Relaxed structures from a DFT study of the aqueous equilibrium [Pb(C2H7NO)(H2O)3]²⁺ ⇌ [Pb(C2H7NO)(OH)(H2O)]⁺ + H2O + H⁺; ligand, in any protonation state: ethanolamine

They can include metastable forms and fragments. Learned potentials proposed many of the starting structures.

A dissolved species (2 C, 10 H, 1 N, 3 O and 1 Pb atoms, charge +1, singlet), relaxed in B3LYP-D4 in a continuum of water:
17
pbc="F F F"
Pb 1.507 -1.535 1.17
N 1.307 -0.194 -0.927
C -0.005 0.182 -1.503
C -0.768 1.196 -0.661
O -1.208 0.703 0.602
H 1.828 -0.748 -1.613
H 1.87 0.648 -0.767
H 0.139 0.623 -2.504
H -0.602 -0.734 -1.628
H -1.661 1.499 -1.229
H -0.146 2.098 -0.512
O 0.938 0.451 2.079
O -0.949 -1.956 0.832
H 0.817 0.363 3.038
H -0.436 0.721 1.247
H -1.278 -1.021 0.729
H -1.352 -2.295 1.648

A dissolved species (2 C, 10 H, 1 N, 3 O and 1 Pb atoms, charge +1, singlet), relaxed in B3LYP-D4 in a continuum of water:
17
pbc="F F F"
Pb -0.487 -1.61 0.818
N -0.861 0.794 0.38
C -0.018 1.146 -0.783
C 1.321 0.414 -0.695
O 1.152 -0.979 -0.569
H -1.845 1.014 0.211
H -0.576 1.319 1.212
H -0.553 0.831 -1.692
H 0.146 2.236 -0.841
H 1.902 0.651 -1.606
H 1.895 0.829 0.162
O -2.069 -1.626 -1.322
O 0.896 -0.377 2.739
H -1.592 -1.235 -2.073
H -2.268 -2.534 -1.602
H 1.615 0.154 2.358
H 1.343 -1.028 3.303

A dissolved species (2 C, 8 H, 1 N, 2 O and 1 Pb atoms, charge +1, singlet), relaxed in B3LYP-D4 in a continuum of water:
14
pbc="F F F"
Pb 0.293 -2.162 -0.463
N -0.644 0.04 -1.114
C -1.286 0.586 0.101
C -0.436 0.258 1.327
O -0.196 -1.128 1.439
H -1.301 -0.02 -1.895
H 0.131 0.636 -1.421
H -1.435 1.676 0.018
H -2.274 0.109 0.2
H 0.519 0.825 1.261
H -0.964 0.63 2.225
O 2.466 -0.84 -0.402
H 2.799 -0.638 -1.293
H 2.33 0.027 0.016

A dissolved species (2 C, 8 H, 1 N, 2 O and 1 Pb atoms, charge +1, singlet), relaxed in B3LYP-D4 in a continuum of water:
14
pbc="F F F"
Pb -1.321 -0.008 -1.965
N 0.419 1.146 -0.597
C 0.786 0.34 0.584
C -0.456 -0.127 1.312
O -1.24 -0.915 0.394
H 1.239 1.328 -1.181
H 0.053 2.059 -0.312
H 1.417 0.912 1.285
H 1.365 -0.53 0.237
H -1.052 0.733 1.661
H -0.175 -0.743 2.181
O 0.2 -1.519 -2.524
H 0.886 -1.592 -1.841
H -2.12 -1.084 0.768

A dissolved species with 12 outer waters (2 C, 32 H, 1 N, 14 O and 1 Pb atoms, charge +1, singlet), relaxed in B3LYP-D4 in a continuum of water:
50
pbc="F F F"
Pb -0.612 -1.859 1.192
N -1.959 -0.077 0.197
C -2.144 0.971 1.22
C -0.844 1.192 1.985
O -0.364 -0.019 2.554
H -2.865 -0.454 -0.098
H -1.483 0.315 -0.628
H -2.471 1.919 0.76
H -2.932 0.641 1.912
H -0.085 1.618 1.305
H -1.023 1.936 2.782
O 1.283 -0.95 -0.26
H 1.092 -0.728 -1.197
H 1.761 -0.142 0.077
O 2.672 1.224 0.536
H 2.089 1.974 0.265
H 2.553 1.089 1.509
O 1.009 3.159 -0.504
H 1.497 3.715 -1.131
H 0.429 2.583 -1.067
O -0.543 1.448 -1.951
H -1.101 1.87 -2.643
H 0.096 0.87 -2.424
O -2.973 -2.229 2.523
H -3.056 -3.15 2.814
H -2.755 -1.704 3.341
O -2.055 -0.62 4.478
H -1.334 -0.374 3.817
H -1.6 -1.068 5.207
O 3.963 0.279 -1.808
H 3.634 0.649 -0.962
H 4.02 -0.68 -1.63
O -4.752 -1.388 0.549
H -4.183 -1.711 1.284
H -4.929 -2.174 0.012
O -2.201 2.693 -3.797
H -1.741 3.325 -4.372
H -2.626 2.072 -4.41
O 1.431 -0.164 -3.001
H 1.532 -1.092 -3.316
H 2.332 0.09 -2.694
O 2.029 -2.821 -3.586
H 2.537 -2.872 -2.742
H 1.307 -3.459 -3.484
O 3.381 -2.483 -1.198
H 2.646 -2.063 -0.692
H 3.777 -3.141 -0.607
O 2.169 0.449 3.101
H 2.193 1.089 3.828
H 1.194 0.246 2.954

A dissolved species with 12 outer waters (2 C, 32 H, 1 N, 14 O and 1 Pb atoms, charge +1, singlet), relaxed in B3LYP-D4 in a continuum of water:
50
pbc="F F F"
Pb -1.269 0.241 -0.184
N 0.937 0.711 0.847
C 1.294 -0.266 1.888
C 0.154 -0.438 2.874
O -1.018 -0.881 2.174
H 1.653 0.745 0.116
H 0.861 1.658 1.24
H 2.195 0.045 2.442
H 1.515 -1.226 1.402
H -0.065 0.518 3.378
H 0.435 -1.179 3.639
O -0.429 -1.696 -1.017
H -0.689 -2.423 -0.42
H -1.829 -0.522 2.635
O 0.072 1.304 -2.193
H 1.026 1.009 -2.169
H -0.277 1.037 -3.057
O 1.876 -3.282 -3.773
H 0.981 -2.859 -3.828
H 2.399 -2.858 -4.47
O 2.594 0.496 -1.838
H 2.54 -0.483 -1.662
H 3.252 0.608 -2.54
O -3.069 0.366 3.301
H -3.938 0.078 2.982
H -2.919 1.26 2.89
O 1.979 -3.889 0.852
H 2.531 -3.566 1.58
H 2.14 -3.255 0.109
O 2.145 -2.1 -1.244
H 1.155 -1.915 -1.14
H 2.201 -2.573 -2.105
O 0.069 3.503 1.58
H 0.429 4.325 1.943
H -0.099 3.684 0.625
O -0.617 -2.14 -3.612
H -0.6 -1.965 -2.622
H -0.675 -1.264 -4.021
O -0.781 -3.538 1.29
H -0.89 -2.645 1.682
H 0.192 -3.66 1.209
O -2.564 2.791 2.212
H -1.612 3.024 2.12
H -2.913 2.912 1.299
O -0.601 3.723 -1.092
H -0.287 2.929 -1.587
H -0.354 4.491 -1.63
O -3.267 3.266 -0.449
H -2.347 3.45 -0.754
H -3.516 2.447 -0.904

A dissolved species with 12 outer waters (2 C, 34 H, 1 N, 15 O and 1 Pb atoms, charge +1, singlet), relaxed in B3LYP-D4 in a continuum of water:
53
pbc="F F F"
Pb 2.008 -1.806 -0.239
N 1.658 -0.228 -2.129
C 0.339 0.28 -2.557
C -0.319 1.198 -1.536
O -0.715 0.529 -0.341
H 2.058 -0.791 -2.89
H 2.295 0.56 -1.963
H 0.443 0.848 -3.497
H -0.317 -0.578 -2.764
H -1.225 1.625 -1.991
H 0.358 2.034 -1.286
O 1.416 -0.029 1.055
O -0.541 -2.19 -0.456
H 1.065 -0.34 1.916
H 0.086 0.397 0.261
H -0.828 -1.246 -0.508
H -0.838 -2.499 0.448
O -0.187 -3.471 -2.869
H -0.371 -3.069 -1.988
H -0.245 -4.428 -2.728
O -4.833 2.526 0.027
H -5.13 2.321 -0.874
H -4.447 3.413 -0.041
O 4.432 -0.551 -0.544
H 4.956 -0.621 0.272
H 4.958 -1.015 -1.216
O -3.043 0.661 1.025
H -2.241 0.654 0.445
H -3.66 1.328 0.645
O -1.337 -2.829 2.02
H -0.875 -2.147 2.562
H -2.275 -2.524 1.979
O 2.203 2.437 1.144
H 1.942 1.456 1.155
H 2.883 2.533 1.828
O -1.583 1.393 3.256
H -2.186 1.159 2.51
H -1.044 2.14 2.902
O -0.018 -0.803 3.386
H 0.291 -0.933 4.294
H -0.59 0.014 3.404
O 3.66 2.09 -1.236
H 4.064 1.227 -1.013
H 3.137 2.31 -0.432
O 2.183 -2.584 -3.983
H 2.904 -3.124 -3.627
H 1.366 -2.947 -3.562
O -0.094 3.492 2.21
H 0.736 3.151 1.79
H -0.585 3.915 1.49
O -3.899 -1.805 1.772
H -4.37 -2.224 1.036
H -3.649 -0.904 1.439

A dissolved species with 12 outer waters (2 C, 36 H, 1 N, 16 O and 1 Pb atoms, charge +1, singlet), relaxed in B3LYP-D4 in a continuum of water:
56
pbc="F F F"
Pb 1.407 1.039 -0.996
N 0.131 3.203 -0.551
C -0.634 2.985 0.689
C 0.245 2.295 1.726
O 0.812 1.098 1.23
H -0.486 3.415 -1.339
H 0.783 3.984 -0.45
H -1.024 3.931 1.103
H -1.492 2.344 0.447
H 1.044 2.996 2.043
H -0.37 2.08 2.62
O 3.868 1.75 0.009
H 4.453 1.079 -0.406
H 3.745 1.427 0.936
O 1.293 -1.679 -0.536
H 0.937 -1.683 0.39
H 2.229 -1.991 -0.452
O -1.085 0.39 -1.441
H -1.074 -0.47 -1.918
H -1.459 1.078 -2.048
O -2.639 -3.363 -0.605
H -2.685 -4.326 -0.703
H -1.929 -3.056 -1.225
O 2.972 -1.998 2.588
H 3.119 -2.549 3.371
H 1.993 -1.915 2.491
O -2.146 2.539 -2.715
H -2.886 2.677 -2.071
H -2.571 2.46 -3.582
O -3.247 0.294 0.288
H -3.857 -0.339 -0.162
H -2.439 0.298 -0.28
O 3.137 0.837 2.492
H 3.256 -0.128 2.612
H 2.23 0.907 2.072
O -4.011 2.754 -0.716
H -3.824 1.881 -0.29
H -4.939 2.709 -0.991
O 3.862 -2.439 -0.019
H 4.446 -1.705 -0.31
H 3.703 -2.3 0.941
O 0.371 -1.355 2.007
H 0.43 -0.374 1.794
H -0.589 -1.591 1.985
O -4.795 -1.676 -0.873
H -4.082 -2.358 -0.858
H -5.006 -1.55 -1.811
O -2.309 -1.93 1.788
H -2.65 -1.084 1.425
H -2.39 -2.544 1.025
O -0.73 -2.241 -2.183
H -0.476 -2.61 -3.041
H 0.106 -2.163 -1.65
O 5.43 -0.329 -1.055
H 6.359 -0.316 -0.774
H 5.465 -0.388 -2.023
